DFT results

When ordered LiHf<sub>0.5</sub>Zr<sub>1.5</sub>N<sub>3</sub> (space group Cm, no. 8) is calculated with PET-OMat-S (machine-learned potential), the bulk modulus is 129 GPa.

When Cs2TiClBr5 (space group I4mm) is calculated with PET-OMat-S+D3(BJ) (machine-learned potential), the bulk modulus is 12 GPa.

When Ti<sub>3</sub>Pt<sub>5</sub>Ag<sub>4</sub> (space group Cm, no. 8) is calculated with PET-OMat-S (machine-learned potential), the bulk modulus is 111 GPa.

When FeCo<sub>3</sub> (space group I4/mmm, no. 139) is calculated with r²SCAN, the bulk modulus is 200 GPa.

When MgZr5Zn4 (space group P4/mmm) is calculated with PET-OMat-S (machine-learned potential), the bulk modulus is 90 GPa.

When ordered GeS<sub>0.5</sub>Se<sub>0.5</sub> (space group Pmn2<sub>1</sub>, no. 31) is calculated with rev-vdW-DF2, the bulk modulus is 30 GPa.

We ran GGA-PBEsol on ScHfTaO6 (space group P42nm) and found that its bulk modulus is 213 GPa.

When ScTaAu8 (space group P4/m) is calculated with GGA-PBEsol, the bulk modulus is 175 GPa.

We ran GGA-PBEsol on FeCo<sub>4</sub>Al<sub>3</sub> (space group P4/mmm, no. 123) and found that its bulk modulus is 198 GPa.

We ran MACE-MPA-0 (machine-learned potential) on Ta<sub>2</sub>MoCo (space group P4/mmm, no. 123) and found that its bulk modulus is 203 GPa.

We ran SevenNet-0 (machine-learned potential) on Sr<sub>3</sub>Al<sub>3</sub>SiGeNbO<sub>14</sub> (space group P3, no. 143) and found that its bulk modulus is 92 GPa.

We ran GGA-PBEsol on Pb<sub>4</sub>SnS<sub>2</sub>Se<sub>3</sub> (space group Cm, no. 8) (remark: doubtful: it relaxed to a cell whose proportions differ from the given one's by over 8%) and found that its bulk modulus is 56 GPa.

When AgSnSb (space group P3m1, no. 156) is calculated with rVV10, the bulk modulus is 50 GPa.

We ran r²SCAN on spinel CdAl<sub>2</sub>O<sub>4</sub> (space group Fd-3m, no. 227) and found that its bulk modulus is 197 GPa.

When ordered Ba<sub>0.5</sub>Sr<sub>1.5</sub>Zn (space group P4mm, no. 99) is calculated with PET-OMat-S (machine-learned potential), the bulk modulus is 16 GPa.

When ZrTiGe (space group P-62m) is calculated with SevenNet-l3i5 (machine-learned potential), the bulk modulus is 118 GPa.